Calculated properties

Task: estimate the PET-MAD-S 1.6 (machine-learned potential) result for In₂Ga₃As₂Sb₃ (#160).
Answer: elastic stiffness constant C44 23.99 GPa, Poisson's ratio νH in the Hill approximation 0.272, theoretical Vickers hardness (Hv, empirical model) 4.053 GPa, aggregate compressional wave velocity VP 3.947 km s⁻¹, polycrystalline transverse sound velocity 2.208 km s⁻¹ and Debye temperature ΘD from the average sound velocity 238.8 K

Q: What does PET-OMat-S (machine-learned potential) give for UIn (#123)?
A: The elastic stiffness constant C44 is 68.05 GPa, the Poisson's ratio νH in the Hill approximation is 0.197, the aggregate compressional wave velocity VP is 3.134 km s⁻¹, the polycrystalline transverse sound velocity is 1.925 km s⁻¹ and the Debye temperature ΘD from the average sound velocity is 222.2 K.